{"compound": "amorphous InGaZnO4", "system": "Ga atom (bonded to 4 O; 3.94 Å from the defect) at interstitial H (charge +1; as a hydroxyl; nearest metals Zn at 2.4 Å, In at 2.7 Å, In at 2.9 Å, Zn at 2.9 Å and In at 2.9 Å)", "method": "r²SCAN", "remark": "such values missed their lab check; a learned potential made the glass; includes a lasting rearrangement of the glass", "C_Q(⁷¹Ga) [MHz]": 11.7, "η (EFG)": 0.43}